Computed values

CuCsS4 in P212121, No. 19, point defect N(S), 4a site at (0.15, 0.36, 0.85) / r2SCAN+rVV10 with HSE06 band edges / charge-state transition level (+/0) referenced to the VBM 0.70 eV / charge-state transition level (+/0) under the CBM 2.15 eV / charge-state transition level (0/-) referenced to the VBM 1.64 eV / charge-state transition level (0/-) under the CBM 1.21 eV
Pd2La2O5 in P42/m, No. 84, point defect La(Pd) / r2SCAN with HSE06 band edges (remark: further charges may be stable) / charge-state transition level (+/0) referenced to the VBM 2.08 eV / charge-state transition level (+/0) under the CBM 0.79 eV
clinopyroxene MgCaGe2O6, point defect Sb(Ge) / hybrid DFT (HSE06) / charge-state transition level (+/0) referenced to the VBM 3.58 eV / charge-state transition level (+/0) under the CBM 1.59 eV / charge-state transition level (0/-) referenced to the VBM 3.83 eV / charge-state transition level (0/-) under the CBM 1.34 eV
BaP8 in P-1, No. 2, point defect V(P), Wyckoff site 2i, x = 0.1, y = 0.38, z = 0.67 / DD-RSH-CAM (remark: further charges may be stable) / charge-state transition level (+/0) referenced to the VBM 0.57 eV / charge-state transition level (+/0) under the CBM 0.89 eV / charge-state transition level (0/-) referenced to the VBM 0.61 eV / charge-state transition level (0/-) under the CBM 0.85 eV
Cd2MgSe2S in Cmc21, No. 36, point defect V(Mg) / DD-RSH-CAM (remark: further charges may be stable) / charge-state transition level (4+/2+) referenced to the VBM 0.29 eV / charge-state transition level (4+/2+) under the CBM 2.84 eV / charge-state transition level (2+/0) referenced to the VBM 1.25 eV / charge-state transition level (2+/0) under the CBM 1.88 eV / charge-state transition level (0/2-) referenced to the VBM 1.58 eV / charge-state transition level (0/2-) under the CBM 1.55 eV
Al4CO4 in Cmc21, No. 36, point defect V(C) / DD-RSH-CAM (remark: further charges may be stable) / charge-state transition level (2+/+) referenced to the VBM 3.45 eV / charge-state transition level (2+/+) under the CBM 3.27 eV / charge-state transition level (+/0) referenced to the VBM 4.13 eV / charge-state transition level (+/0) under the CBM 2.59 eV / charge-state transition level (0/-) referenced to the VBM 5.59 eV / charge-state transition level (0/-) under the CBM 1.13 eV
Hf3GeO8 in P-43m, No. 215, point defect Cr(Hf) / hybrid DFT (HSE06) / charge-state transition level (-/2-) referenced to the VBM 4.12 eV / charge-state transition level (-/2-) under the CBM 1.98 eV / charge-state transition level (2-/4-) referenced to the VBM 5.57 eV / charge-state transition level (2-/4-) under the CBM 0.54 eV
wurtzite-stannite SnCdCu2S4, point defect Al(Sn) / r2SCAN with HSE06 band edges / charge-state transition level (0/-) referenced to the VBM 0.07 eV / charge-state transition level (0/-) under the CBM 1.06 eV
pyrite-type PtP2 in Pa-3, Si on P's site / r2SCAN with HSE06 band edges / charge-state transition level (0/-) referenced to the VBM 0.01 eV / charge-state transition level (0/-) under the CBM 1.67 eV
ZnCdMg2S4 in I-42m, No. 121, point defect V(Zn) / DD-RSH-CAM (remark: further charges may be stable) / charge-state transition level (0/2-) referenced to the VBM 2.08 eV / charge-state transition level (0/2-) under the CBM 2.23 eV
AgZnVO4 in I-4, Sr on Ag's site / r2SCAN with HSE06 band edges (remark: further charges may be stable) / charge-state transition level (+/0) referenced to the VBM 2.92 eV / charge-state transition level (+/0) under the CBM 0.85 eV
MgSeO4 in Pnma, No. 62, point defect Cu(Mg) / hybrid DFT (HSE06) / charge-state transition level (2-/3-) referenced to the VBM 5.49 eV / charge-state transition level (2-/3-) under the CBM 0.14 eV